DFT results

CsGe2KPd (P-6m2, #187), (10-10) biaxial strain, ε = +2%
functional: B3LYP
average volume per atom: 47.0 A^3/atom

ordered Ti0.5Zr0.5MoSi (I4mm, #107)
functional: r2SCAN
lowest Γ-point phonon frequency excluding acoustic modes (imaginary reported as negative): 141.4 cm-1

C3Mo4Si (Pmm2, #25)
functional: r2SCAN
average volume per atom: 11.5 A^3/atom

AlC2RuZr4 (P-6m2, #187)
functional: r2SCAN+SOC
average volume per atom: 16.5 A^3/atom